DFT results

rhombohedral bismuth(0001) surface (space group No. 166), film thickness 19.2 Å; DFT-PBEsol (remark: doubtful); average DOS within approximately ±0.2 eV of the Fermi level: 0.144 states/eV per atom